First-principles data

| formula | theory | remark | result |
|---|---|---|---|
| Pnma LaCrO3(100) on F-43m ZnSe(110) | r²SCAN+rVV10 | - | work of separation 1.25 J/m²; shortest distance across 1.98 Å; interface dipole -1.50 eV |
| Pnnm OsSb2(110) on R3m BaTiO3(11-20) | r²SCAN+rVV10 | - | work of separation 0.61 J/m²; shortest distance across 2.10 Å; interface dipole 0.71 eV |
| P63/mmc MnTe(0001) on F-43m InAs(111)A | r²SCAN+rVV10 | - | work of separation 1.07 J/m²; shortest distance across 2.57 Å; interface dipole 0.97 eV |
| Au(001) on top of wolframite-structured ZnWO4(010) | r²SCAN+rVV10 | this method failed a lab check: a work of adhesion's change between two substrates | work of separation 0.66 J/m²; work of adhesion (at most twice the metal's surface energy) 0.66 J/m²; contact angle 122 degrees |
| TiN(100) grown on HfSiO4(110) | r²SCAN+rVV10 | this method failed a lab check: work of separation | work of separation 1.03 J/m² |
| Cu2SiSe3(010) grown on HfSe2(0001) | r²SCAN+rVV10 | - | work of separation 0.22 J/m²; shortest distance across 3.45 Å; interface dipole -0.19 eV |
| Cr2AlC(0001) grown on YOF(0001) | r²SCAN+rVV10 | this method failed a lab check: work of separation | work of separation 0.69 J/m² |
| SrMg2Sb2(0001) grown on NiF2(101) | r²SCAN+rVV10 | - | work of separation 0.95 J/m²; shortest distance across 1.95 Å; interface dipole -1.08 eV |
| In(101) on top of Ga-ended 211 MAX-structured Ti2GaC(0001) | r²SCAN+rVV10 | - | work of separation 1.43 J/m²; work of adhesion (at most twice the metal's surface energy) 1.03 J/m²; contact angle 0 degrees; spacing 2.49 Å |
| Ti2GaN(0001) grown on IrGe4(0001) | r²SCAN+rVV10 | - | work of separation 4.22 J/m²; shortest distance across 2.55 Å; contact potential 0.33 eV |
| Pbam Ca2SnO4(010) on P63mc GaN(0001)A | r²SCAN+rVV10 | - | work of separation 2.72 J/m²; shortest distance across 1.88 Å; interface dipole -1.07 eV |
| Al3Sc(111) on Al-ended Nb2AlC(0001) (211 MAX structure) | r²SCAN+rVV10 | - | work of separation 2.59 J/m²; work of adhesion (at most twice the metal's surface energy) 2.59 J/m²; contact angle 44 degrees; spacing 2.40 Å |
| Mo(110) on Al2O3(100) (β-gallia structure) | r²SCAN+rVV10 | this method failed a lab check: a work of adhesion's change between two substrates | work of separation 0.92 J/m²; work of adhesion (at most twice the metal's surface energy) 0.92 J/m²; contact angle 137 degrees |
| La2O2Se(0001) grown on MgTe2O5(010) | r²SCAN+rVV10 | - | work of separation 0.91 J/m²; shortest distance across 1.97 Å; interface dipole -0.42 eV |
| BeSiN2(010) grown on Sr2Ge(100) | r²SCAN+rVV10 | - | work of separation 1.48 J/m²; shortest distance across 2.40 Å; interface dipole 2.06 eV |
| Fm-3m YSe(100) on P-3m1 Ho2O2Se(01-11) | r²SCAN+rVV10 | this method failed a lab check: work of separation | work of separation 0.72 J/m² |
| LaRh2(110) grown on SiC(110) [F-43m] | r²SCAN+rVV10 | this method failed a lab check: work of separation | work of separation 3.51 J/m² |
| HoRh(110) grown on MgAl2C2(0001) | r²SCAN+rVV10 | this method failed a lab check: work of separation | work of separation 1.75 J/m² |
| Pnma Sb2Se3(101) on Fm-3m CeO2(110) | r²SCAN+rVV10 | - | work of separation 0.33 J/m²; shortest distance across 2.94 Å; interface dipole 0.32 eV |
| Fm-3m NbN(100) on Fm-3m YSb(100) | r²SCAN+rVV10 | - | work of separation 1.31 J/m²; shortest distance across 2.51 Å; contact potential -0.84 eV |
| Immm V3B4(001) on P42/mnm TiO2(100) | r²SCAN+rVV10 | this method failed a lab check: work of separation | work of separation 2.52 J/m² |
| I-42d CuAlS2(101) on Pnma LaScO3(001) | r²SCAN+rVV10 | - | work of separation 1.56 J/m²; shortest distance across 1.76 Å; interface dipole 2.52 eV |
| Tl(0001) on top of berlinite-structured GaPO4(01−12) | r²SCAN+rVV10 | this method failed a lab check: a work of adhesion's change between two substrates | work of separation 0.65 J/m²; work of adhesion (at most twice the metal's surface energy) 0.65 J/m²; contact angle 67 degrees |
| R-3m Ba2PCl(0001) on Fm-3m Li2S(111) | r²SCAN+rVV10 | - | work of separation 0.21 J/m²; shortest distance across 2.42 Å; interface dipole 0.23 eV |
| Y3Ge5(001) grown on YPd3(100) | r²SCAN+rVV10 | - | work of separation 3.94 J/m²; shortest distance across 2.43 Å; contact potential -0.37 eV |
| CuPd(110) on BeO(11−20) (wurtzite structure) | r²SCAN+rVV10 | this method failed a lab check: a work of adhesion's change between two substrates | work of separation 0.89 J/m²; work of adhesion (at most twice the metal's surface energy) 0.89 J/m²; contact angle 123 degrees |
| Sr(111) on top of Al2O3(100) (β-gallia type) | r²SCAN+rVV10 | this method failed its lab check | work of separation 0.37 J/m²; work of adhesion (at most twice the metal's surface energy) 0.37 J/m²; contact angle 98 degrees |
| HgIn(01-12) grown on Ni(100) | r²SCAN+rVV10 | - | work of separation 2.84 J/m²; shortest distance across 2.57 Å; contact potential -1.04 eV |
| W(110) on top of CuAl2-structured W2B(101) | r²SCAN+rVV10 | - | work of separation 5.60 J/m²; work of adhesion (at most twice the metal's surface energy) 5.60 J/m²; contact angle 64 degrees; spacing 1.95 Å |
| YPtSb(110) grown on cubic ZnS(110) | r²SCAN+rVV10 | - | work of separation 0.84 J/m²; shortest distance across 2.56 Å; interface dipole -0.90 eV |
| tetragonal ZrO2(100) grown on InAs(110) | r²SCAN+rVV10 | - | work of separation 0.84 J/m²; shortest distance across 2.04 Å; interface dipole -1.52 eV |
| LuMg(110) grown on Te(10-10) | r²SCAN+rVV10 | this method failed a lab check: work of separation | work of separation 2.47 J/m² |